When Zr at an W site in a-W₆₄B₂₀N₁₆ (avg. over sites) is calculated with PBEsol on r2SCAN geometries (remark: not checked against measurements; a learned potential made the glass; other atoms move most in some hops; some hops end in hardly any well; sites were chosen for an easy hop of the host's atom), the vacancy exchange barrier with a neighboring W vacancy is 0.52 eV.